First-principles data

According to DFT (r2SCAN), the (110) surface of Ti4RuAg (P4/mmm) (4.2 Å film) has a surface energy γ of 2.07 J/m².

According to r2SCAN+SOC, the (10-10) surface of hexagonal As2CuZr6 (P-62m) (slab thickness = 6.4 Å) (remark: doubtful: it includes the strain energy of another functional's geometry) has a surface energy γ of 1.77 J/m².